Calculated properties

gaseous Ta(OEt)5, name: pentaethoxotantalum / r2SCAN-D4//ωB97X-D3(BJ) (remark: not checked against measurements) / IP_vert: 8.50 eV / adiabatic ionization energy: 7.83 eV
gaseous BFBr, name: bromofluoroboron / ωB97M-V//ωB97X-D3(BJ) (remark: not checked against measurements) / IP_vert: 9.08 eV / VEA: 0.94 eV / adiabatic EA: 1.75 eV / VDE of the anion: 3.09 eV
gaseous Si(NH2)(NMe2), name: amido(dimethylamido)silicon / B2GP-PLYP-D3(BJ)//ωB97X-D3(BJ) (remark: not checked against measurements) / IP_vert: 8.48 eV / adiabatic ionization energy: 7.80 eV
gaseous S(OH)(OEt), name: ethoxo(hydroxo)sulfur / ωB97M-V//ωB97X-D3(BJ) (remark: not checked against measurements) / IP_vert: 8.89 eV / adiabatic ionization energy: 8.26 eV / AEA (anion rearranges): 1.15 eV / vertical detachment energy of the rearranged anion: 2.17 eV